Computed values

Within r²SCAN on HSE06 geometries, the Mg<sub>Ga</sub>–V<sub>Ga</sub> complex in wurtzite GaN (P6<sub>3</sub>mc) (charge -1, spin 3/2, about C1 symmetry, nucleus: Ga with 4 N at 1.93 to 1.95 Å, 3.85 Å from the atom with the most spin) is found to have a ⁶⁹Ga quadrupolar coupling constant C<sub>Q</sub> of 10.4 MHz and an integrated spin magnetization in the atom's Voronoi volume of -0.005 electrons.